First-principles data

formula  symmetry  system  theory  remark  result
AgCdSbS4  C2  C2 order  DFT-PBEsol  -  calculated energy gap 0.6 eV
NbTaO₅  #129  -  DFT-r2SCAN  -  cell volume per atom 14 Å^3/atom
CsTlIn2ICl3  Cm  -  DFT (LDA)  -  calculated energy gap 1.9 eV
Pt₆CrV  #123  (001) in-plane biaxial strain of +1.5%  DFT-r2SCAN  -  strain along the (001) plane normal -1.628 %
SnAgNi₂  #40  -  TM  -  N(E) within ~0.2 eV of E_F 0.636 states/eV per atom
SnHgCuAuTe₄  #82  -  SevenNet-0 (machine-learned potential)  -  lowest optical phonon frequency at Γ (imaginary shown as negative) 28.73 cm⁻¹
GaMn₆Ge  #123  (100) in-plane biaxial strain of -1%  DFT-r2SCAN  -  total magnetic moment per atom 0.4 μ_B/atom
HfVS₄  #82  -  DFT-r2SCAN  -  total magnetic moment per atom 0.2 μ_B/atom
In2Ga2PSb3  P3m1  -0.8% biaxial strain in the (0001) plane  optPBE-vdW  -  cell volume per atom 31 Å^3/atom
MnTl₃Cl₅  #140  -  DFT-HSE06  -  cell volume per atom 31 Å^3/atom
MoHfPtS₆  #156  -  DFT-HSE06  -  calculated energy gap 0.0 eV
Mo₂Al₂CrC₅  #160  -  SCAN+rVV10  doubtful: it includes the strain energy of another functional's geometry  E_f 0.2 eV atom⁻¹